1. amorphous InGaZnO4, O atom (bonded to 4 In; 2.58 Å from the defect) at interstitial H (charge +1; as a hydroxyl; nearest metals In at 2.4 Å, In at 2.7 Å, Zn at 2.8 Å, Ga at 2.8 Å and In at 2.9 Å): DFT-r2SCAN (remark: not checked against measurements; a learned potential made the glass; without the cell's charged background, about 0.2 eV higher per unit of positive charge; with the core hole its sign may differ) initial-state oxygen 1s core-electron binding energy minus its mean value in the film without defects 0.31 eV, initial-state oxygen 1s core-electron binding energy minus that of the same atom without the defect 0.02 eV